Calculated properties

When Mg2MoWN4 (C2/m) is calculated with r²SCAN, the average distance between Mo and its 6 nearest neighbours is 2.130 Å and the average distance between W and its 6 nearest neighbours is 2.118 Å.
When a 2D form of BiTe2Br4 (P-1) (layer count 2) is calculated with r2SCAN+D3(BJ), the cleavage energy Ecl is 0.29 J m-2.
When a neutral vacancy on the Ag sublattice (site 1 of 2) in Ag2CuSiS4 (I-4) (32-atom supercell) is calculated with rMS-RPBEl (remark: doubtful: the average over energy may be far from the value at the Fermi level itself, and can even change the other way), the average DOS within approximately ±0.4 eV of the Fermi level is 0.624 states/eV per atom.
When La6Pd9Au3Si2Sb10 (P2) (distant dopant pair) is calculated with HSE06 (remark: doubtful: it includes the strain energy of another functional's geometry), the pair binding energy (negative = bound) is -0.087 eV.
We ran HISS on InNbO4 (C2/m) and found that its calculated minimum direct band gap is 6.295 eV.
We ran PBEsol on a neutral Cr-on-Pt antisite defect in CrPt2Al (P4/mmm) (32-atom cell, μi = μi(pure element)) (remark: doubtful) and found that its ΔEf is 0.98 eV.
We ran PBEsol on Ta substituting for Gd in GdNbO4 (C2/c) (1 in 4) and found that its a is 6.912 Å, its b lattice parameter is 10.75 Å, its length of lattice vector c is 5.041 Å, its avg. dopant–NN distance (8 neighbors) is 2.144 Å and its change in average atomic volume is -5.471 %.
When a neutral Mg-on-In antisite (site 1 of 2) in Mg7In4Sn (P-3m1) (48-atom cell) is calculated with HSE06, the average DOS within approximately ±0.4 eV of the Fermi level is 0.297 states/eV per atom.
When Ga at the Si position in Co2CuSi2 (P4/mbm) (substitution level 1/12) is calculated with PBEsol, the average DOS within approximately ±0.4 eV of the Fermi level is 0.361 states/eV per atom.
We ran PBEsol on Hf4ZnGa (P4/mcc) and found that its single-crystal elastic constant C33 is 149.9 GPa, its single-crystal elastic constant C44 is 55.65 GPa, its Poisson's ratio (Voigt–Reuss–Hill average) is 0.327, its speed of sound (longitudinal, polycrystalline) is 3.859 km/s, its speed of sound (shear waves, polycrystal) is 1.957 km/s and its θD from the mean sound velocity is 244.9 K.
We ran r2SCAN+D3(BJ)-ATM on SrPdAgAs2(100) (P4/nmm) (4.4-Å-thick slab) and found that its E_surf is 0.92 J m-2.
We ran HSE12s on TiCoAl(001) (Cmcm) (6.0-Å-thick slab) (remark: doubtful: it includes the strain energy of another functional's geometry) and found that its E_surf is 2.41 J m-2.
When the (100) surface of FeCo5Zn2 (I4/mmm) (3.9 Å film) is calculated with r²SCAN (remark: doubtful: it includes the strain energy of another functional's geometry), the E_surf is 1.97 J m-2.
When Ba2Mg2BiAsH2 (P2_1/m) is calculated with PET-OMAD-S (machine-learned potential), the Voigt–Reuss–Hill shear modulus is 18.42 GPa, the VRH Young's modulus is 45.77 GPa, the highest Γ-point phonon frequency of the simulation cell is 815.4 cm-1, the Poisson's ratio (Voigt–Reuss–Hill average) is 0.243, the speed of sound (longitudinal, polycrystalline) is 3.194 km/s and the speed of sound (shear waves, polycrystal) is 1.862 km/s.
We ran r²SCAN on a neutral vacancy on the Mn sublattice in Ca2MnSnSe4 (P2/m) (32-atom supercell) and found that its average nearest-neighbor outward relaxation at the defect site is 0.177 Å and its maximum host-atom displacement is 0.209 Å.
When In4Al2P3As3 (R3) is calculated with HSE06, the calculated largest gap near EF is 1.371 eV and the calculated electronic gap between occupied and empty levels is 1.371 eV.